Within PBE0-D3(BJ), the gas-phase reaction Ru(cod)(CO)3 → Ru(CO)3 + cod (cod: 1,5-cyclooctadiene) is found to have a shortest Ru-C bond length to the leaving ligand in the reactant of 2.204 angstrom, a longest Ru-C bond length to the leaving ligand in the reactant of 2.321 angstrom, a sum of Wiberg-Mayer bond orders to the leaving ligand of 1.39, a sum of Bader atomic charges over the leaving ligand in the reactant of -0.16 e and a bond snapping energy (electronic, unrelaxed fragments) of 432 kJ mol⁻¹. the gas-phase reaction Ru(dmpd)2 → Ru(dmpd) + dmpd (dmpd: 2,4-dimethylpentadienyl) was studied in PBE0-D3(BJ), where its shortest Ru-C bond length to the leaving ligand in the reactant equals 2.162 angstrom, its longest Ru-C bond length to the leaving ligand in the reactant equals 2.205 angstrom, its sum of Wiberg-Mayer bond orders to the leaving ligand equals 1.92, its sum of Bader atomic charges over the leaving ligand in the reactant equals -0.37 e and its bond snapping energy (electronic, unrelaxed fragments) equals 606 kJ mol⁻¹.